{"formula": "amorphous Ga-Zn oxide (Ga:Zn = 1:2)", "case": "Zn atom (with a share of the trapped electrons; neighbours O at 1.98, 2.00 and 2.07 Å; nearest metal Ga at 2.35 Å; 5.37 Å from the defect) at an O vacancy holding one H (charge -1; as H on metal; the missing O was bonded to 2 Ga and 1 Zn; nearest metals Zn at 1.6 Å, Ga at 1.8 Å, Zn at 3.0 Å, Ga at 3.2 Å and Zn at 3.3 Å)", "xc": "r2SCAN meta-GGA", "remark": "not checked against measurements; a learned potential made the glass; metals trap two of the electrons, and in HSE06 such forms are almost never as stable as charge +1; without the cell's charged background, about 0.2 eV higher per unit of positive charge; with the core hole its sign may differ", "initial-state Zn 1s binding energy relative to the average for zinc in the defect-free film [eV]": 0.55, "change in the atom's initial-state Zn 1s binding energy on introducing the defect [eV]": 0.34}
{"formula": "amorphous mixed oxide of indium, gallium and zinc in the atomic proportions 1:3:2", "case": "Zn atom (bonded to 5 O; to 4 O without the defect; 3.98 Å from the defect) at an O vacancy (charge +2; the missing O was bonded to 2 In and 1 Zn; nearest metals In at 2.2 Å, In at 2.5 Å, Zn at 2.7 Å, Ga at 3.4 Å and Ga at 3.5 Å)", "xc": "r2SCAN meta-GGA", "remark": "not checked against measurements; a learned potential made the glass; includes a lasting rearrangement of the glass; without the cell's charged background, about 0.2 eV higher per unit of positive charge; with the core hole its sign may differ", "initial-state Zn 1s binding energy relative to the average for zinc in the defect-free film [eV]": -0.02, "change in the atom's initial-state Zn 1s binding energy on introducing the defect [eV]": 0.08}
{"formula": "amorphous mixed oxide of indium, gallium and zinc in the atomic proportions 2:1:1", "case": "Zn atom (bonded to 3 O; to 4 O without the defect; 3.80 Å from the defect) at an O vacancy holding two H (charge +2; as one H on metal and a hydroxyl; the missing O was bonded to 2 In and 2 Zn; nearest metals Zn at 1.9 Å, In at 2.2 Å, In at 2.2 Å, Zn at 2.6 Å and Zn at 3.5 Å)", "xc": "r2SCAN meta-GGA", "remark": "not checked against measurements; a learned potential made the glass; without the cell's charged background, about 0.2 eV higher per unit of positive charge; with the core hole its sign may differ", "initial-state Zn 1s binding energy relative to the average for zinc in the defect-free film [eV]": 0.88, "change in the atom's initial-state Zn 1s binding energy on introducing the defect [eV]": 0.70}
{"formula": "amorphous mixed oxide of indium, gallium and zinc in the atomic proportions 5:1:6", "case": "Zn atom (bonded to 4 O; 3.90 Å from the defect) at interstitial H (charge -1; as H on metal; nearest metals Zn at 1.6 Å, Zn at 1.7 Å, In at 2.7 Å, In at 3.4 Å and Ga at 3.6 Å)", "xc": "r2SCAN meta-GGA", "remark": "not checked against measurements; a learned potential made the glass; usually not the lowest form at this charge; includes a lasting rearrangement of the glass; without the cell's charged background, about 0.2 eV higher per unit of positive charge; with the core hole its sign may differ", "initial-state Zn 1s binding energy relative to the average for zinc in the defect-free film [eV]": -0.38, "change in the atom's initial-state Zn 1s binding energy on introducing the defect [eV]": -0.17}
{"formula": "amorphous InGaZnO₄ (a-InGaZnO₄)", "case": "Zn atom (bonded to 5 O; to 4 O without the defect; 2.58 Å from the defect) at interstitial H (charge -1; as a hydroxyl; nearest metals Ga at 2.4 Å, Ga at 2.4 Å, Zn at 2.6 Å, Zn at 3.1 Å and Zn at 3.1 Å)", "xc": "r2SCAN meta-GGA", "remark": "not checked against measurements; a learned potential made the glass; metals trap two of the electrons, and in HSE06 such forms are almost never as stable as charge +1; includes a lasting rearrangement of the glass; without the cell's charged background, about 0.2 eV higher per unit of positive charge; with the core hole its sign may differ", "initial-state Zn 1s binding energy relative to the average for zinc in the defect-free film [eV]": -0.48, "change in the atom's initial-state Zn 1s binding energy on introducing the defect [eV]": -0.53}
{"formula": "amorphous mixed oxide of indium, gallium and zinc in the atomic proportions 1:1:4", "case": "Zn atom (bonded to 4 O; 2.65 Å from the defect) at interstitial H (charge +1; as a hydroxyl; nearest metals In at 2.5 Å, Zn at 2.5 Å, Zn at 2.5 Å, Zn at 2.7 Å and In at 2.8 Å)", "xc": "r2SCAN meta-GGA", "remark": "not checked against measurements; a learned potential made the glass; includes a lasting rearrangement of the glass; without the cell's charged background, about 0.2 eV higher per unit of positive charge; with the core hole its sign may differ", "initial-state Zn 1s binding energy relative to the average for zinc in the defect-free film [eV]": -0.20, "change in the atom's initial-state Zn 1s binding energy on introducing the defect [eV]": -0.15}
{"formula": "amorphous In-Zn oxide (In:Zn = 1:2)", "case": "Zn atom (neighbours O at 1.88, 1.90 and 1.90 Å; nearest metal Zn at 2.83 Å; 2.55 Å from the defect) at an O vacancy (charge +2; the missing O was bonded to 3 In and 1 Zn; nearest metals In at 2.3 Å, Zn at 2.5 Å, In at 2.7 Å, In at 3.2 Å and In at 3.3 Å)", "xc": "r2SCAN meta-GGA", "remark": "not checked against measurements; a learned potential made the glass; without the cell's charged background, about 0.2 eV higher per unit of positive charge; with the core hole its sign may differ", "initial-state Zn 1s binding energy relative to the average for zinc in the defect-free film [eV]": 0.74, "change in the atom's initial-state Zn 1s binding energy on introducing the defect [eV]": 1.03}
{"formula": "amorphous mixed oxide of indium, gallium and zinc in the atomic proportions 1:3:6", "case": "Zn atom (bonded to 4 O; 2.78 Å from the defect) (the higher in shift of 2 such) at interstitial H (charge +1; as a hydroxyl; nearest metals Zn at 2.5 Å, In at 2.5 Å, Zn at 2.8 Å, In at 2.8 Å and Zn at 2.8 Å)", "xc": "r2SCAN meta-GGA", "remark": "not checked against measurements; a learned potential made the glass; without the cell's charged background, about 0.2 eV higher per unit of positive charge; with the core hole its sign may differ", "initial-state Zn 1s binding energy relative to the average for zinc in the defect-free film [eV]": 0.63, "change in the atom's initial-state Zn 1s binding energy on introducing the defect [eV]": 0.23}
{"formula": "amorphous In-Ga-Zn oxide (In:Ga:Zn = 2:2:1)", "case": "Zn atom (bonded to 4 O; 3.60 Å from the defect) at interstitial H (charge -1; as H on metal; nearest metals In at 1.7 Å, Ga at 2.5 Å, Ga at 2.6 Å, Zn at 3.2 Å and Ga at 3.3 Å)", "xc": "r2SCAN meta-GGA", "remark": "not checked against measurements; a learned potential made the glass; usually not the lowest form at this charge; includes a lasting rearrangement of the glass; without the cell's charged background, about 0.2 eV higher per unit of positive charge; with the core hole its sign may differ", "initial-state Zn 1s binding energy relative to the average for zinc in the defect-free film [eV]": 0.38, "change in the atom's initial-state Zn 1s binding energy on introducing the defect [eV]": -0.03}
{"formula": "amorphous mixed oxide of indium, gallium and zinc in the atomic proportions 2:1:3", "case": "Zn atom (bonded to 4 O; 3.66 Å from the defect) at an O vacancy holding one H (charge -1; as H on metal; the missing O was bonded to 1 In and 2 Zn; nearest metals Zn at 1.9 Å, Zn at 2.2 Å, In at 2.4 Å, In at 2.8 Å and Zn at 3.1 Å)", "xc": "r2SCAN meta-GGA", "remark": "not checked against measurements; a learned potential made the glass; it may ionize in a larger cell; metals trap two of the electrons, and in HSE06 such forms are almost never as stable as charge +1; without the cell's charged background, about 0.2 eV higher per unit of positive charge; with the core hole its sign may differ", "initial-state Zn 1s binding energy relative to the average for zinc in the defect-free film [eV]": 0.11, "change in the atom's initial-state Zn 1s binding energy on introducing the defect [eV]": 0.15}
{"formula": "amorphous mixed oxide of indium, gallium and zinc in the atomic proportions 3:1:2", "case": "Zn atom (bonded to 4 O; 1.97 Å from the defect) at an O vacancy (charge +2; the missing O was bonded to 1 In, 1 Ga and 2 Zn; nearest metals Zn at 2.0 Å, Zn at 2.3 Å, In at 2.6 Å, Ga at 2.6 Å and In at 3.3 Å)", "xc": "r2SCAN meta-GGA", "remark": "not checked against measurements; a learned potential made the glass; without the cell's charged background, about 0.2 eV higher per unit of positive charge; with the core hole its sign may differ", "initial-state Zn 1s binding energy relative to the average for zinc in the defect-free film [eV]": 0.25, "change in the atom's initial-state Zn 1s binding energy on introducing the defect [eV]": -0.11}
{"formula": "amorphous mixed oxide of indium, gallium and zinc in the atomic proportions 10:1:1", "case": "Zn atom (bonded to 4 O; 2.52 Å from the defect) at interstitial H (charge -1; as a hydroxyl; nearest metals Zn at 2.5 Å, In at 2.6 Å, In at 2.7 Å, In at 3.4 Å and In at 3.6 Å)", "xc": "r2SCAN meta-GGA", "remark": "not checked against measurements; a learned potential made the glass; it may ionize in a larger cell; metals trap two of the electrons, and in HSE06 such forms are almost never as stable as charge +1; includes a lasting rearrangement of the glass; without the cell's charged background, about 0.2 eV higher per unit of positive charge; with the core hole its sign may differ", "initial-state Zn 1s binding energy relative to the average for zinc in the defect-free film [eV]": 0.16, "change in the atom's initial-state Zn 1s binding energy on introducing the defect [eV]": 0.07}
{"formula": "amorphous ternary oxide containing indium and zinc in a mole ratio of 1 to 3", "case": "Zn atom (bonded to 4 O; to 5 O without the defect; 2.67 Å from the defect) at an O vacancy (charge +2; the missing O was bonded to 1 In and 3 Zn; nearest metals Zn at 1.9 Å, In at 2.6 Å, Zn at 2.7 Å, Zn at 2.7 Å and Zn at 3.1 Å)", "xc": "r2SCAN meta-GGA", "remark": "not checked against measurements; a learned potential made the glass; without the cell's charged background, about 0.2 eV higher per unit of positive charge; with the core hole its sign may differ", "initial-state Zn 1s binding energy relative to the average for zinc in the defect-free film [eV]": 0.48, "change in the atom's initial-state Zn 1s binding energy on introducing the defect [eV]": 0.55}
{"formula": "amorphous Ga-Zn oxide (Ga:Zn = 1:5)", "case": "Zn atom (bonded to 3 O; 3.89 Å from the defect) at an O vacancy (charge +2; the missing O was bonded to 4 Zn; nearest metals Zn at 1.9 Å, Zn at 2.4 Å, Zn at 2.7 Å, Zn at 2.8 Å and Ga at 3.1 Å)", "xc": "r2SCAN meta-GGA", "remark": "not checked against measurements; a learned potential made the glass; includes a lasting rearrangement of the glass; without the cell's charged background, about 0.2 eV higher per unit of positive charge; with the core hole its sign may differ", "initial-state Zn 1s binding energy relative to the average for zinc in the defect-free film [eV]": 0.75, "change in the atom's initial-state Zn 1s binding energy on introducing the defect [eV]": 0.36}
{"formula": "amorphous mixed oxide of indium, gallium and zinc in the atomic proportions 3:1:1", "case": "Zn atom (bonded to 4 O; 2.98 Å from the defect) at an O vacancy holding one H (charge +1; as H on metal; the missing O was bonded to 2 In and 1 Zn; nearest metals In at 1.9 Å, In at 2.2 Å, Zn at 3.0 Å, Ga at 3.2 Å and In at 3.7 Å)", "xc": "r2SCAN meta-GGA", "remark": "not checked against measurements; a learned potential made the glass; includes a lasting rearrangement of the glass; without the cell's charged background, about 0.2 eV higher per unit of positive charge; with the core hole its sign may differ", "initial-state Zn 1s binding energy relative to the average for zinc in the defect-free film [eV]": 0.38, "change in the atom's initial-state Zn 1s binding energy on introducing the defect [eV]": 0.35}
{"formula": "amorphous ternary oxide containing indium and zinc in a mole ratio of 1 to 1", "case": "Zn atom (bonded to 5 O; 3.30 Å from the defect) at an O vacancy holding one H (charge +1; as H on metal; the missing O was bonded to 4 In; nearest metals In at 2.1 Å, In at 2.2 Å, In at 2.2 Å, In at 2.4 Å and Zn at 3.5 Å)", "xc": "r2SCAN meta-GGA", "remark": "not checked against measurements; a learned potential made the glass; without the cell's charged background, about 0.2 eV higher per unit of positive charge; with the core hole its sign may differ", "initial-state Zn 1s binding energy relative to the average for zinc in the defect-free film [eV]": -0.29, "change in the atom's initial-state Zn 1s binding energy on introducing the defect [eV]": -0.06}
{"formula": "amorphous ternary oxide containing gallium and zinc in a mole ratio of 2 to 1", "case": "Zn atom (bonded to 4 O; 2.09 Å from the defect) at an O vacancy holding one H (charge +1; as H on metal; the missing O was bonded to 2 Ga and 2 Zn; nearest metals Ga at 1.8 Å, Zn at 2.1 Å, Ga at 2.4 Å, Zn at 2.6 Å and Ga at 3.4 Å)", "xc": "r2SCAN meta-GGA", "remark": "not checked against measurements; a learned potential made the glass; without the cell's charged background, about 0.2 eV higher per unit of positive charge; with the core hole its sign may differ", "initial-state Zn 1s binding energy relative to the average for zinc in the defect-free film [eV]": 0.53, "change in the atom's initial-state Zn 1s binding energy on introducing the defect [eV]": 0.16}
{"formula": "amorphous mixed oxide of indium, gallium and zinc in the atomic proportions 1:1:2", "case": "Zn atom (bonded to 4 O; 3.02 Å from the defect) at an O vacancy (charge 0; the missing O was bonded to 2 In and 2 Zn; nearest metals Zn at 1.7 Å, In at 2.2 Å, In at 2.6 Å, Zn at 3.0 Å and Ga at 3.1 Å)", "xc": "r2SCAN meta-GGA", "remark": "not checked against measurements; a learned potential made the glass; with the core hole its sign may differ", "initial-state Zn 1s binding energy relative to the average for zinc in the defect-free film [eV]": 0.21, "change in the atom's initial-state Zn 1s binding energy on introducing the defect [eV]": 0.02}
{"formula": "amorphous mixed oxide of indium, gallium and zinc in the atomic proportions 4:2:3", "case": "Zn atom (neighbours O at 1.80, 1.87 and 1.97 Å; nearest metal In at 2.99 Å), defect-free, quenched sample 1", "xc": "r2SCAN meta-GGA", "remark": "not checked against measurements; a learned potential made the glass", "initial-state Zn 1s binding energy relative to the average for zinc in the defect-free film [eV]": 0.86}
{"formula": "amorphous mixed oxide of indium, gallium and zinc in the atomic proportions 1:2:1", "case": "Zn atom (bonded to 4 O; 3.42 Å from the defect) at an O vacancy holding one H (charge +1; as H on metal; the missing O was bonded to 1 In, 1 Ga and 1 Zn; nearest metals Ga at 1.7 Å, Zn at 1.9 Å, In at 2.9 Å, Zn at 3.5 Å and Ga at 3.5 Å)", "xc": "r2SCAN meta-GGA", "remark": "not checked against measurements; a learned potential made the glass; includes a lasting rearrangement of the glass; without the cell's charged background, about 0.2 eV higher per unit of positive charge; with the core hole its sign may differ", "initial-state Zn 1s binding energy relative to the average for zinc in the defect-free film [eV]": 0.09, "change in the atom's initial-state Zn 1s binding energy on introducing the defect [eV]": 0.09}
{"formula": "amorphous In-Ga-Zn oxide (In:Ga:Zn = 5:1:3)", "case": "Zn atom (bonded to 4 O; 3.92 Å from the defect) at an O vacancy (charge 0; the missing O was bonded to 2 In, 1 Ga and 1 Zn; nearest metals Ga at 1.7 Å, Zn at 1.7 Å, In at 2.5 Å, In at 3.0 Å and Ga at 3.5 Å)", "xc": "r2SCAN meta-GGA", "remark": "not checked against measurements; a learned potential made the glass; with the core hole its sign may differ", "initial-state Zn 1s binding energy relative to the average for zinc in the defect-free film [eV]": 0.04, "change in the atom's initial-state Zn 1s binding energy on introducing the defect [eV]": -0.16}